Computed values

- monoclinic HfO2(-111), bare before 3.1 nm⁻² of HCl was added, recoil ejection of HfCl from the surface, kick along the outward normal to the group HfCl as a whole, which has 5 Hf-O bonds to the surface and whose Hf lies 2.47 Å below the highest atom, 1.31 nm² cell at 0 K, one trajectory after a recoil of 25.35 eV, the departing fragment being the kicked atoms with any ligands that hung on them, less any that have broken away: r²SCAN molecular dynamics restoring force on the departing fragment at 11.8 fs 4.90 eV/Å, restoring force on the departing fragment at 22.3 fs 6.37 eV/Å, restoring force on the departing fragment at 34.3 fs 7.14 eV/Å, restoring force on the departing fragment at 47.8 fs 7.39 eV/Å, restoring force on the departing fragment at 62.8 fs 6.65 eV/Å, restoring force on the departing fragment at 80.8 fs 2.11 eV/Å
- α-quartz SiO2 in P3221, Zr on Si's site next to Zr on Si's site, charge -1, spin 1/2, about C1 symmetry, nucleus: O with 1 Si at 1.58 Å and 1 Zr at 1.97 Å, 3.69 Å from the atom with the most spin: HSE06 (remark: a lower, rearranged state exists) p-projected spin magnetization within the atom's PAW sphere 0.013 electrons
- Ga3AlP4 in P-43m, interstitial Ni, an ordered alloy: HSE06 (remark: a lower state may be missing; this method missed its lab check on levels) emission linewidth at 300 K for electron capture by the +1 charge state 0.25 eV
- a-In–Ga–Zn–O with cation ratio In:Ga:Zn = 10:1:1, O atom (bonded to 3 In and 1 Zn; 3.89 Å from the defect) at an O vacancy holding one H (charge -1; as H on metal; the missing O was bonded to 3 In and 1 Zn; nearest metals In at 2.1 Å, In at 2.1 Å, Zn at 2.2 Å, In at 2.6 Å and Zn at 3.7 Å): LAK on r²SCAN geometries (remark: such values missed their lab check; a learned potential made the glass; it may ionize in a larger cell; metals trap two of the electrons, and in HSE06 such forms are almost never as stable as charge +1) ¹⁷O quadrupole coupling C_Q (eQV_zz/h) 3.04 MHz
- clean InSb(110), reaction CBr4(g) → CBr3* + Br* (dissociative adsorption; CBr3 goes to the Sb atom and Br to the In atom) at two bonded surface atoms (bare In and bare Sb), 1.80 nm² cell: HSE06-D3(BJ)//r²SCAN+rVV10 (remark: not checked against measurements) ΔE_ads before reaction (negative if bound) -0.82 eV, reaction energy relative to the separated reactants -2.53 eV
- AuAl2 in Fm-3m, free-standing 2.97 nm thick (110) film, 14 atomic layers, 300 K, current along [1-10]: PBEsol + non-self-consistent spin-orbit coupling on rescaled r²SCAN geometries (remark: not checked against measurements) G_ball/W (ΔE_F = -0.2 eV) 23.6 G₀/nm, G_ball/W (ΔE_F = -0.1 eV) 23.3 G₀/nm, G_ball/W (ΔE_F = +0.1 eV) 22.1 G₀/nm, G_ball/W (ΔE_F = +0.2 eV) 20.7 G₀/nm
- ligand redistribution RuF5(g) + TiCl4(g) → RuClF4(g) + TiCl3F(g): r²SCAN-D4//ωB97X-D3(BJ) (remark: not checked against measurements) ΔH_r(T = 298 K) -82.8 kJ mol⁻¹
- near-interfacial V_Si center in a Si4O5N2-on-Si(001) stack, 7.7 Å into the Si from interface 1, at a site bonded to 4 Si: HSE06 (remark: one site in one model) total spin moment in charge state +2 0.00 μB, shortest Si-Si distance across the vacancy in charge state +2 2.99 Å
- amorphous In-Ga-Zn oxide (In:Ga:Zn = 2:3:1), O atom (bonded to 2 In and 2 Ga; 2.63 Å from the defect) at an O vacancy holding one H (charge -1; as H on metal; the missing O was bonded to 2 In and 2 Ga; nearest metals Ga at 1.8 Å, In at 2.4 Å, Ga at 2.5 Å, In at 3.1 Å and In at 3.3 Å): r2SCAN (remark: such values missed their lab check; a learned potential made the glass; it may ionize in a larger cell; metals trap two of the electrons, and in HSE06 such forms are almost never as stable as charge +1) ¹⁷O quadrupole coupling C_Q (eQV_zz/h) -2.68 MHz, quadrupolar asymmetry 0.60
- indium zinc oxide (amorphous, 1 In per 3 Zn), O atom (of a hydroxyl; neighbours In at 2.10 Å (which has 6 O), In at 2.20 Å (5 O), In at 2.32 Å (6 O); H at 0.973 Å; 0.97 Å from the defect) at interstitial H (charge +1; as a hydroxyl; nearest metals Zn at 2.3 Å, In at 2.5 Å, In at 2.5 Å, In at 2.7 Å and In at 2.8 Å): LAK ΔSCF on r²SCAN geometries (remark: a learned potential made the glass; without the cell's charged background, about 0.2 eV higher per unit of positive charge) core-electron binding energy shift ΔCEBE of O 1s from the O mean in the defect-free film 2.02 eV
- gas-phase reaction Ir(hfac)(CO)2 + AlCl3 → IrCl(CO)2 + Al(hfac)Cl2, hfac: hexafluoroacetylacetonate: transition-state theory with Eckart tunneling on ωB97M-V//ωB97X-D3(BJ) (remark: not checked against measurements; overstated, as the saddle lies below the reactants) base-10 logarithm of the high-pressure-limit probability of reaction per collision at 100 °C 0.0, base-10 logarithm of the high-pressure-limit probability of reaction per collision at 200 °C -0.5, base-10 logarithm of the high-pressure-limit probability of reaction per collision at 300 °C -1.5, base-10 logarithm of the high-pressure-limit probability of reaction per collision at 400 °C -2.3
- single La impurity atom in glassy SiOₓ with x = 1.75, charge 0, mean over cells' lowest sites: r2SCAN (remark: not checked against measurements; the glass is a bond-switching model) solution energy with bulk lanthanum as the reference state 0.28 eV, E_sol (ref. free La atom) -3.65 eV
- reaction Ta((CH3)3CN)(N(CH3)2)3* → Ta(CH3C(CH2)(CH3)N)(N(CH3)2)3* + H* on N-terminated ε-TaN(10-11): harmonic transition-state theory on optB88-vdW//rev-vdW-DF2 (remark: the same calculation in rev-vdW-DF2 missed its lab check on barriers) log10 of the forward rate constant in s⁻¹ at 200 °C 8.9, log10 of the forward rate constant in s⁻¹ at 300 °C 9.5, log10 of the forward rate constant in s⁻¹ at 400 °C 10.0, log10 of the site-normalized backward rate constant in s⁻¹ at unit coverages, 300 °C 2.0, log10 γ at 300 °C, γ = reaction probability per gas-surface collision 0.0
- a-In–Ga–Zn–O with cation ratio In:Ga:Zn = 1:3:2, hydroxyl's O at interstitial H (charge +1): LAK with a full core hole on r²SCAN geometries (remark: such values missed their lab check; a learned potential made the glass; some sites include a lasting rearrangement of the glass) shift in the centre of gravity of the O K-edge absorption with respect to the same atom in the absence of the defect, mean across the 3 sites with 1 In and 1 Zn bonded neighbours 0.65 eV, shift in the centre of gravity of the O K-edge absorption with respect to the same atom in the absence of the defect, mean across the 5 sites with 1 In and 2 Zn bonded neighbours 0.91 eV
- cubic yttria in No. 206, hafnium–nitrogen complex (HfY–NO), charge +1, spin 1/2, on the Y site with 6 O at a mean 2.28 Å, about C1 symmetry: r²SCAN on HSE06 geometries total spin population on the Hf atoms -0.02 electrons, total spin population on the N atoms 0.83 electrons, total spin population on the O atoms 0.16 electrons, total spin population on the Y atoms 0.03 electrons
- indium zinc oxide (amorphous, 1 In per 1 Zn), O atom (bonded to 2 In and 1 Zn at 1.90 to 2.09 Å), defect-free, quenched sample 6: r2SCAN (remark: such values missed their lab check; a learned potential made the glass) ¹⁷O quadrupole coupling C_Q (eQV_zz/h) 4.96 MHz, quadrupolar asymmetry 0.42
- rock-salt PbSe in Fm-3m, Ag on Pb's site: DD-RSH-CAM (remark: this method missed its lab check) highest stable charge state 0.00 e, q_min (lowest stable charge state) -1 e
- HfS2 (P-3m1) with P on 5.56% of the S sites (1.7×10²¹ cm⁻³), bulk layered crystal, periodic array of neutral dopants, at the undoped r2SCAN+rVV10 lattice, no spin-orbit coupling: LAK on r²SCAN+rVV10 geometries (remark: not checked against measurements) host-core-aligned shift of the conduction band minimum (CBM) with doping 0.061 eV, Bloch character retained by the conduction band edge 99 %, P contribution to the conduction band minimum 1.7 %, minority-spin CBM minus majority-spin CBM 0.019 eV
- aqueous conversion of [Sn(C2H8N2)(C2H9N2)(OH)]²⁺ (distorted seesaw, singlet, ligand bound by 3 amine N, protonated at amine N) to [Sn(C2H8N2)2]²⁺ (seesaw, singlet, ligand bound by 4 amine N), balanced by liquid water; ligand, in any protonation state: ethylenediamine: PBE0-D3(BJ)/SMD//B3LYP-D4 with no outer waters (remark: not checked against measurements) standard Gibbs energy difference (products − reactants) at 25 °C -18.3 kJ mol⁻¹
- Re(0001) at a terrace loading of 3.8 Cl/nm², etch step *ReCl2 + *Cl → ReCl3(g) (the Re is an adatom, and takes Cl from the terrace), 1.05 nm² cell: RPBE//r²SCAN+rVV10 (remark: not checked against measurements; the open-shell product is less sure) ΔE_r for forming the separated products 4.14 eV, E_des of the gaseous product 3.61 eV
- a Si dangling bond (backed by two Si and one O) near the interface of HfO2 on Si(001), 0.6 Å into the Si from interface 2, the lower (001) face of Si against HfO2, total charge 0, reaction: Si• + HF → Si-F + H: HISS (remark: one path at one site in one model; not checked against measurements) total-energy change from separated reactants to separated products -0.34 eV
- amorphous LaAlO3, reaction La-O + HCl → La-Cl + H-O of one molecule with one La-O bond, at one 2.6 Å bond picked for a low product, with the attacked La bonded to 7 O, and the leaving O to 4 La at angles of 97°, 113° and 126° to the bond: r²SCAN+rVV10 (remark: this method missed its lab check on reaction energies; a learned potential made the glass; other bonds change too; the search is unsure in glasses with a metal; the molecule falls apart with no barrier) reaction free energy (25 °C, 1 bar of each gas) -0.98 eV, reaction free energy (400 °C, 1 bar of each gas) -0.39 eV, reaction free energy (900 °C, 1 bar of each gas) 0.38 eV
- a-In–Ga–Zn–O with cation ratio In:Ga:Zn = 2:1:1, Zn atom (neighbours O at 1.89, 1.91 and 2.06 Å; H at 1.66 Å; nearest metal In at 2.88 Å; 1.66 Å from the defect) at an O vacancy with one H 3.4 Å away (charge -1; as H on metal; the missing O was bonded to 3 In and 1 Zn; the metals nearest to the vacant site are Ga at 1.6 Å, In at 1.7 Å, In at 2.4 Å, Zn at 3.0 Å and In at 3.6 Å): LAK ΔSCF on r²SCAN geometries (remark: not checked against measurements; a learned potential made the glass; metals trap two of the electrons, and in HSE06 such forms are almost never as stable as charge +1; without the cell's charged background, about 0.2 eV higher per unit of positive charge) core-electron binding energy shift ΔCEBE of Zn 2p from the Zn mean in the defect-free film 0.00 eV
- bare GaN(10-10), surface Ga atom (bonded to 3 N, and to F of the adsorbate; 0.1 Å below the adsorbate-free surface's top heavy atom; Ga-N 1.83 to 1.93 Å, Ga-adsorbate F 2.04 Å) beside intact adsorbed SiF4, coverage 1.01 per nm²: r²SCAN on r²SCAN+rVV10 geometries (remark: partly dissociated, with a bond stretched by over 18%) ground-state QTAIM charge of Ga 1.66 e, atoms-in-molecules (AIM) charge on Ga with the core vacancy present and its charge counted 1.98 e
- the reaction cyclo[CCHCHCHCHCH]* → cyclo[CCCHCHCHCH]* + H* on Ir(100): RPBE//rev-vdW-DF2 (remark: not checked against measurements) surface reaction energy ΔE, each adsorbate in its own cell -0.43 eV
- amorphous-phase Ga2O3, Ga atom (bonded to 5 O; 3.53 Å from the defect) at interstitial H (charge +1; as a hydroxyl; nearest metals Ga at 2.5 Å, Ga at 2.5 Å, Ga at 2.7 Å, Ga at 2.9 Å and Ga at 3.1 Å): r2SCAN (remark: not checked against measurements; a learned potential made the glass; without the cell's charged background, about 0.2 eV higher per unit of positive charge; with the core hole its sign may differ) Ga 1s XPS binding energy shift (initial-state approximation) referenced to the mean of all Ga sites in the defect-free film 0.33 eV, initial-state Ga 1s core-level shift (CLS) from the same atom's binding energy in the pristine structure 0.15 eV
- amorphous In-Ga-Zn oxide (In:Ga:Zn = 1:3:6), Zn atom (bonded to 4 O; 2.54 Å from the defect) at interstitial H (charge -1; as H on metal; nearest metals In at 1.8 Å, Zn at 1.9 Å, Zn at 2.5 Å, Zn at 3.0 Å and Zn at 3.0 Å): LAK on r²SCAN geometries (remark: such values missed their lab check; a learned potential made the glass; usually not the lowest form at this charge) zinc-67 quadrupolar coupling C_Q -19.5 MHz
- β-Si3N4(0001) functionalized with OH at 6.0/nm² and NH at 6.0/nm², band of the bend of OH bonded to Si (4 modes per cell) at the reacting site before the step O-H* + Hf(NMe2)4 → O-Hf(NMe2)3* + HNMe2, 1.5 nm² cell: rev-vdW-DF2 (remark: such values missed their lab check in r2SCAN+rVV10) intensity-weighted harmonic frequency ΣI_iω_i/ΣI_i 977 1/cm
- rutile germania in No. 136, fluorine–gallium complex (FO–GaGe), in its lowest form at each charge: r2SCAN (remark: not checked against measurements) lowest principal elastic dipole moment at charge 0 (positive sign: defect expands the lattice) 1.7 eV, intermediate principal elastic dipole component, charge 0 (sign convention: positive = expansive) 6.1 eV, maximum eigenvalue of the elastic dipole tensor P_ij for q = 0 (positive = expansive) 8.8 eV
- zinc-blende cadmium telluride, phosphorus at an interstitial site (P_i), with the pure elements as reservoirs: rev-vdW-DF2 with HSE06 band edges (remark: a lower state may be missing; not checked against measurements) defect formation enthalpy with the Fermi energy at midgap 2.38 eV, energetically most favorable charge state, Fermi level halfway between VBM and CBM 1 e
- (2×1)-reconstructed Si(100) surface with each dimer atom capped by a single F, etch step (*Si)2(*SiF)SiF → the surface without it + SiF2(g) (SiF2 leaving, with its neighbour's F; biaxially strained by +2%), 1.23 nm² cell: rev-vdW-DF2//r²SCAN+rVV10 (remark: r2SCAN+rVV10 missed its lab check on barriers; for the first to leave a perfect terrace) energy barrier 4.27 eV, energy barrier for the reverse reaction, starting from an intermediate 0.45 eV, overall activation barrier including desorption (largest uphill energy difference from any state to a later one) 4.62 eV
- wurtzite aluminum nitride in No. 186, magnesium–vacancy complex (MgAl–VAl), charge 0, spin 1, about Cs symmetry, nucleus: Al with 4 N at 1.87 to 1.88 Å, 3.81 Å from the atom with the most spin, mean of 2 alike: PBEsol on HSE06 geometries (remark: the ground state is unsure; may be spin-contaminated; the isotropic part lacks core polarization) ²⁷Al Fermi contact coupling A_iso -11.8 MHz, ²⁷Al anisotropic hyperfine constant b (A∥ = a + 2b) 0.55 MHz